Calculated properties

| Crystal | Symmetry | Theory | Calculated density [g cm⁻³] | Energy relative to competing phases [meV per atom] | Cohesion energy [eV atom⁻¹] | Density of states at the Fermi energy [per eV per atom] |
|---|---|---|---|---|---|---|
| monoclinic Si3 V2 Zn1 | C2 | r²SCAN | 5.37 | 150 | 4.40 | 0.39 |